First-principles data

| compound | case | functional | nearest-neighbor Zn-Si distance (charge state -1) [Å] | magnitude of the Zn displacement from its lattice site for defect charge -1 [Å] | nearest-neighbor Zn-Si distance (charge state -2) [Å] | magnitude of the Zn displacement from its lattice site for defect charge -2 [Å] |
|---|---|---|---|---|---|---|
| c-elemental silicon | point defect Zn_Si | DD-RSH-CAM | 2.35 | 0.02 | 2.34 | 0.03 |